* CdHgC4N4Se3S in P1: r²SCAN+D3(BJ)-ATM (remark: doubtful: it includes the strain energy of another functional's geometry) energy of mixing from CdHgC4N4Se4 and CdHgC4N4S4 in the I-4 structure 0.312 meV/atom